formula; symmetry; system; theory; remark; result
body-centered cubic mercury; -; r2SCAN structure; r2SCAN; the lattice has imaginary phonons at 295 K in one or more functionals; resistivity–mean free path product, constant-λ approximation 23.6 ×10⁻¹⁶ Ω m²
aqueous reaction of water with the Ga₂O₃ model cluster Ga(OH)₂(H₂O)-OGa(OH)₂(H₂O) that breaks the Ga–O bond; -; 3 further explicit waters, in pure water, hydrolysis; ωB97M-V/SMD//B3LYP-D4; "this method missed its lab check; includes the metal's uptake of water; the metal may hold too few waters; forms with a further bridge, which can be much lower, were left out"; "ΔG of the reactant complex vs. separated reactants (25 °C) -4.9 kJ/mol; free energy barrier to Ga–O bond breaking measured from the isolated reactants at 25 °C 26.4 kJ/mol; ΔGPC relative to isolated reactants (T = 25 °C) 4.5 kJ/mol"
Cu on Ta's site in amorphous Ta39Al14N47; -; mean over sites; r2SCAN; a learned potential made the glass; "atoms-in-molecules (AIM) charge on Cu 0.05 e; Bader volume of Cu 14.3 Å^3; magnetic moment per Cu atom 0.0 Bohr magnetons; distance between Cu and the closest atom 2.00 angstrom"
gas-phase reaction Sn(NEtMe)4 → SnH(NEtMe)3 + MeN=CHMe; -; -; transition-state theory on ωB97M-V//PBE0-D3(BJ); not checked against measurements; "log10 of the high-pressure-limit rate constant in s⁻¹ at 200 °C -11.5; log10 of the high-pressure-limit rate constant in s⁻¹ at 300 °C -7.2; log10 of the high-pressure-limit rate constant in s⁻¹ at 400 °C -4.1"
ligand redistribution RhCl(CO)₂(g) + Zn(C₂H₅)₂(g) → Rh(C₂H₅)(CO)₂(g) + Zn(C₂H₅)Cl(g); -; -; ωB97M-V on a saddle from the learned potential OrbMol-v2; "not checked against measurements; DFT didn't confirm this saddle"; electronic energy of the transition state for step 2 of 2 on the singlet pathway relative to the separated reactants -161.7 kJ/mol
the reaction Ti(CH3)Cl3(g) + 5/2 [AlI3]2(g) + 13/2 H2(g) → Al3Ti(s) + AlCl3(g) + Al(CH3)I2(g) + 13 HI(g); -; -; CCSD(T) with measured sublimation enthalpies and rev-vdW-DF2's formation energy of the solid; -; ΔH_298K for the reaction 13.24 eV
α-quartz silica; P3₂21, trigonal; As_O center; HSE06; not checked against measurements; "ZPL energy for hole capture by the -1 charge state 5.15 eV; lattice relaxation energy for hole capture by the -1 charge state 1.00 eV; mean phonon energy of the q → q + 1 hole-capture transition with q = -1 88 meV; lower-bound estimate of the Huang–Rhys parameter S for hole trapping in charge state -1 11.4; classical barrier ΔEb for non-radiative hole capture in the -1 charge state 4.33 eV; photoluminescence peak energy for radiative recombination of a valence-band hole with the defect in charge state -1 4.15 eV"
Sr–Ag pair (neutral atoms, isolated); -; lowest electronic state found, relative to the separate atoms; scalar-relativistic LDA; not checked against measurements; "E_int at R = 0.7 Å 885.4 eV; E_int at R = 0.8 Å 535.3 eV; E_int at R = 0.9 Å 322.7 eV; E_int at R = 1 Å 198.5 eV; E_int at R = 1.1 Å 125.2 eV; E_int at R = 1.2 Å 80.47 eV"
hexagonal HfAuGa; P6̄m2, hexagonal; r2SCAN structure; r2SCAN+SOC; -; "a-axis ρ₀λ figure of merit in the constant-mean-free-path approximation 42.1 ×10⁻¹⁶ Ω m²; ρλ along the c axis at constant λ 36.3 ×10⁻¹⁶ Ω m²; ratio λ/⟨σ⟩ of mean free path to direction-averaged conductivity (constant λ) 40.0 ×10⁻¹⁶ Ω m²"
orthorhombic iridium monosilicide; Pnma, orthorhombic; interstitial oxygen diffusion; PBEsol on rescaled r2SCAN geometries; "not checked against measurements; one hop wasn't confirmed by a DFT saddle, so a barrier may be higher"; "migration energy for three-dimensional diffusion excluding zero-point energy 1.26 eV; Em for 3D diffusion (incl. r2SCAN ZPE) 1.22 eV"
fluorinated (1̄11) surface of monoclinic HfO₂ with 18.3 F atoms per nm²; -; ligand transfer F* + AlH(CH3)2 → H* + AlF(CH3)2, which hands H to a top Hf atom (originally bonded to 5 F and 3 O), 1.31 nm² cell; r2SCAN+rVV10; "not checked against measurements; other bonds change too; the starting site has a lower form; the surface is metastable, as it has a lower form"; "ΔEr from isolated reactants to desorbed products 0.02 eV; ΔE_rxn (separated reactants → adsorbed products, before desorption) -2.43 eV; product desorption energy 2.45 eV"
AlN(10-10), with one NH2 on each top Al and one H on each top N; -; "reaction N-H* + N-AlMeCl* → (N)2AlCl* + CH4 (later ligand exchange; following N-H* + AlMe2Cl → N-AlMeCl* + CH4; the grafted Al is bonded to one N and one NH2 of the surface), 0.93 nm² cell"; RPBE//r2SCAN+rVV10; "r2SCAN+rVV10 missed its lab check on barriers; may be largely strain"; "activation energy barrier (Ea) 1.50 eV; reverse barrier height with respect to the products in their adsorbed state 1.46 eV"
near-interface Ge dangling-bond defect (three Ge–Ge back bonds) in the nitrided GeO₂/Ge(001) stack; -; 0.9 Å into the Ge from interface 2, total charge 0, reaction: Ge• + H2 → Ge-H + H; HSE06; "one path at one site in one model; the released atom ends up bonded, not free; not checked against measurements"; "Ea,fwd 1.64 eV; reverse barrier 0.79 eV; ΔE = E_final − E_initial 0.85 eV"
Hf₂Si₂O₅N₂ in non-crystalline form; -; reaction Si-N + H2O → Si-OH + H-N of one molecule with one Si-N bond, at one 1.7 Å bond picked as typical, with the attacked Si bonded to 2 O and 2 N, and the leaving N to 3 Si at angles of 122° and 123° to the bond; r2SCAN+rVV10; "a learned potential made the glass; other bonds change too; the highest of 2 saddles; rough, as the saddle's unstable mode wasn't resolved; the attacked bond doesn't fully break; a higher saddle may lie on the way"; ZPE of the transition state minus that of the free gas and the empty glass 0.07 eV
gas-phase ion-pair formation e⁻ + AlMe2(dmae) → AlMe(dmae)⁺ + CH3⁻ + e⁻; -; dmae: 2-dimethylaminoethoxo; ωB97M-V//ωB97X-D3(BJ); not checked against measurements; thermodynamic energy threshold E_thr at 0 K 8.52 eV
supported Mo_4 cluster on the θ-TaN(0001) surface with a complete NH layer in the next N positions; -; unreacted with the surface; r2SCAN+rVV10; "this method missed its lab check; rests on an intact structure that is metastable against reacting with the surface; the program warned about an electronic state; the slab's magnetism may be an artefact; an idealized termination"; energy of the heaped or upright form less the flat-lying form -2.78 eV
hexagonal Zr₄Al₃; P6/mmm, hexagonal; 0.2 at.% excess Al; r2SCAN + dilute-defect thermodynamics; "this method missed its lab check on diffusion in compounds; a lower path may exist; uses lower magnetic states in which it wasn't relaxed"; "total effective activation energy Qc for diffusion parallel to the c axis by the Zr antisite/vacancy defect pair at 300 °C, sum of formation and migration terms 11.27 eV; Q_eff for c-axis diffusion via divacancies at 300 °C, E_f + Em 6.76 eV"
InAs:Se (F-43m, N_Se = 6.6×10²⁰ cm⁻³, 3.7% of As sites); -; periodic array of neutral dopants, at the undoped r2SCAN+rVV10 lattice, no spin-orbit coupling; TASK on r2SCAN geometries; not checked against measurements; "shift of the valence band maximum on doping, referenced to the host atomic cores -0.072 eV; Bloch character retained by the valence band edge 97 %; Se contribution to the valence band maximum 1.3 %; shift of the conduction band minimum on doping, referenced to the host atomic cores -0.100 eV; spectral weight PKm(k) of the conduction band edge state 98 %; projection of the CBM state onto Se 1.8 %"
Mo–CH₃NCH₂ bond cleavage in adsorbed Mo(CH₃NCH₂), giving Mo* + CH₃NCH₂*, on Mo(111); -; -; rev-vdW-DF2; -; "length of the breaking Mo-N bond in the transition state 2.76 angstrom; magnitude of the imaginary frequency at the transition state in the rigid-slab approximation 107 1/cm; q_Bader(ads) at the TS -0.71 e; zero-point energy correction to the forward activation energy 0.00 eV"
one added water molecule (whole or as two hydroxyls) in amorphous In-Ga oxide (In:Ga = 1:2); -; charge 0, as two hydroxyls, with O bonded to In at 2.20 Å, In at 2.42 Å, In at 2.51 Å, and O bonded to Ga at 1.94 Å, Ga at 2.00 Å; r2SCAN; a learned potential made the glass; "highest harmonic frequency from a partial Hessian of the defect atoms only 3696 1/cm; Bader charge averaged over those O atoms -1.27 e"
polar orthorhombic (Pca21) ZrO2 with Lu on 18.8% of the cation sites and compensating vacancies on 4.69% of the O sites; -; stress-free, one quasi-random Zr26Lu6O61 cell; HSE06; "not checked against measurements; the polar phase is strongly distorted"; "a-axis length 5.232 angstrom; b-axis length 5.117 angstrom; c-axis lattice parameter 5.136 angstrom"
amorphous mixed oxide of indium, gallium and zinc in the atomic proportions 1:1:2; -; "O atom (bonded to 1 In and 3 Zn; to 1 Ga and 2 Zn without the defect; 2.38 Å from the defect) at interstitial H (charge -1; as a hydroxyl; nearest metals Zn at 2.4 Å, Zn at 2.5 Å, In at 2.7 Å, Zn at 2.8 Å and Zn at 3.3 Å)"; LAK on r2SCAN geometries; "such values missed their lab check; a learned potential made the glass; metals trap two of the electrons, and in HSE06 such forms are almost never as stable as charge +1; includes a lasting rearrangement of the glass"; C_Q (e²qQ/h) of ¹⁷O 1.64 MHz
gas-phase ligand exchange Si(CH3)3(N(CH3)2) + AlH3 → SiH(CH3)3 + AlH2(N(CH3)2); -; -; r2SCAN-D4//ωB97X-D3(BJ); not checked against measurements; activation enthalpy ΔH‡ at 298 K for the singlet pathway from isolated reactants -27.3 kJ/mol
SiMe3(OMe) adsorbed on bare Si(100), with buckled dimers (p(2×2)); -; coverage 0.85 per nm², intact; r2SCAN+rVV10; at best metastable, as a reacted form is lower in r2SCAN+rVV10; "E_def(surface) 0.26 eV; deformation energy of the adsorbate 0.33 eV; interaction energy of the deformed adsorbate and surface -1.97 eV; nonlocal correlation contribution to the adsorption energy (dispersion) -0.39 eV"